| crystal | system | method | remark | result |
|---|---|---|---|---|
| (111)-oriented TiN with O on every N site of the next growth layer and H attached to one of every three such O atoms | surface Ti atom (bonded to 3 O, and to 2 F of the adsorbate; 1.0 Å above the adsorbate-free surface's top heavy atom) beside reacted SF6 (split into F4S (with no bond to the surface) and 2 × F (on Ti)), at a coverage of 1.08/nm² | r2SCAN+rVV10 | an idealized termination; other products may be lower | shortest bond length Ti-O 1.83 Å; longest bond length Ti-O 2.28 Å; bond length Ti-F (to the adsorbate) 1.81 Å |
| bare anatase TiO2(101) | surface Ti atom (bonded to 5 O, and to Cl of the adsorbate; 0.7 Å below the adsorbate-free surface's top heavy atom; one of 3 alike) beside the adsorbed product of the step HfCl4 → HfCl3* + Cl*, coverage 0.86 per nm² | r2SCAN+rVV10 | the product may have lower forms | shortest bond length Ti-O 1.84 Å; longest bond length Ti-O 2.06 Å; bond length Ti-Cl (to the adsorbate) 2.73 Å |
| α-cristobalite SiO2(101) with 4.9 single silanols per nm² | Ti atom (in C3H11HfO6Ti; bonded to 4 O) of the adsorbed product of the step Hf-O-H* + Ti(OMe)4 → Hf-O-Ti(OMe)3* + MeOH (earlier: HfCl4 binds at O-H and loses Cl as HCl, then H2O replaces the grafted group's Cl with OH, releasing HCl (three times)), coverage 0.61 per nm² | r2SCAN+rVV10 | the product may have lower forms | shortest bond length Ti-O 1.77 Å; longest bond length Ti-O 1.90 Å; height above the adsorbate-free surface's top heavy atom 2.6 Å |